DFT results

Si3Ge (P-4m2) with Bi on 4.17% of the Si sites (1.5×10²¹ cm⁻³), ordered alloy, periodic array of neutral dopants, site beside 2 Si and 2 Ge, at the undoped r2SCAN lattice, site symmetry mm2, no spin-orbit coupling by r2SCAN (remark: not checked against measurements; another form is close in energy, and other methods may prefer it; the sampled k-points may miss some valleys) => Fermi level position above the CBM (pristine host, same electron density, compensating jellium) 0.534 eV
Si3Ge (P-4m2) with As on 2.08% of the Ge sites (2.5×10²⁰ cm⁻³), ordered alloy, periodic array of neutral dopants, at the undoped r2SCAN lattice, no spin-orbit coupling by LAK on r²SCAN geometries (remark: not checked against measurements) => Fermi energy referenced to the CBM (RBA, dopant-free host, same electron density) 0.226 eV, D(EF) for rigid bands of the pure host at matched electron density 2.7e+21 per eV per cm³
InGaZnO4 (R3m) containing 1.4×10²¹ cm⁻³ of F_O defects (2.78% of O sites), crystal with Ga and Zn in separate layers, periodic array of neutral dopants, site beside 1 Ga and 3 Zn, at the undoped r2SCAN lattice, site symmetry m, no spin-orbit coupling by LAK on r²SCAN geometries (remark: not checked against measurements; another form is close in energy, and other methods may prefer it) => Fermi energy referenced to the CBM (RBA, dopant-free host, same electron density) 1.309 eV, D(EF) for rigid bands of the pure host at matched electron density 2.1e+21 per eV per cm³
Si3Ge in the P-4m2 structure with 2.08% substitution of Si by Bi (7.5×10²⁰ cm⁻³), ordered alloy, periodic array of neutral dopants, site beside 2 Si and 2 Ge, at the undoped r2SCAN lattice, site symmetry mm2, no spin-orbit coupling by LAK on r²SCAN geometries (remark: not checked against measurements; another form is close in energy, and other methods may prefer it; the sampled k-points may miss some valleys) => Fermi energy measured from the bottom of the conduction band 0.294 eV
Sb-substituted 3C-SiC (F-43m, 1.56% of the Si sublattice, dopant concentration 7.6×10²⁰ cm⁻³), periodic dopants in the neutral charge state, lattice vectors of the r2SCAN-relaxed undoped host, spin-orbit effects omitted by TASK on r²SCAN geometries (remark: not checked against measurements) => Fermi level position above the CBM (pristine host, same electron density, compensating jellium) 0.451 eV
germanium (space group Fd-3m) substitutionally doped with arsenic to 8.1×10²⁰ atoms/cm³ (1.85 atomic percent), periodic neutral impurities, r2SCAN lattice of the undoped host, spin-orbit coupling neglected, conduction band minimum taken at the L point by TASK on r²SCAN geometries (remark: not checked against measurements; the sampled k-points may miss some valleys) => Fermi level position above the CBM (pristine host, same electron density, compensating jellium) 0.451 eV
tetragonal SnO2 (P42/mnm) with 6.25% of the Sn atoms replaced by As (1.7×10²¹ cm⁻³), periodic dopants in the neutral charge state, lattice vectors of the r2SCAN-relaxed undoped host, spin-orbit effects omitted by TASK on r²SCAN geometries (remark: not checked against measurements) => Fermi energy referenced to the CBM (RBA, dopant-free host, same electron density) 1.494 eV, D(EF) for rigid bands of the pure host at matched electron density 2.3e+21 per eV per cm³
Zn-site-doped ZnO (P63mc, [Lu]/([Lu]+[Zn]) = 2.78%, N_Lu = 1.2×10²¹ cm⁻³), periodic dopants in the neutral charge state, lattice vectors of the r2SCAN-relaxed undoped host, spin-orbit effects omitted by r2SCAN (remark: not checked against measurements) => Fermi energy referenced to the CBM (RBA, dopant-free host, same electron density) 1.216 eV, D(EF) for rigid bands of the pure host at matched electron density 2e+21 per eV per cm³